HSE06 predicts that an O vacancy with added 2 H near the interface of amorphous Al2O3 on amorphous InGa3Zn2O8 (1.2 Å into the amorphous Al2O3 from interface 1) (remark: one site in one model; a nearby site is lower; a lower state of another sort isn't counted; includes a wider rearrangement of the stack; a lower structure may be missing; not checked against measurements) has a binding energy (positive if bound) relative to 2 separate atoms of interstitial H 4.1 Å into the amorphous Al2O3 (Fermi level at the CBM of amorphous InGa3Zn2O8) of 0.39 eV.